Simulation summary

With PBEsol, we obtain for a $\mathrm{Ni_{Ti}}^{0}$ center in cubic NiTi$_2$ (space group Fm$\bar{3}$m, cubic) (24-site supercell, μ_Ni at the Ni-rich limit) a formation energy E$_f$ of -0.4 eV.